First-principles data

NbWMo2B4 (Amm2, no. 38) was studied in r2SCAN, where its nearest-neighbour spacing d(B–B) equals 1.84 Å, its NN Mo–B separation equals 2.32 Å, its NN W–B separation equals 2.33 Å and its NN Nb–B separation equals 2.36 Å.
Within r2SCAN, RhPt2Al3 (P4/mmm, no. 123) is found to have a NN Rh–Al separation of 2.58 Å and a NN Pt–Al separation of 2.66 Å.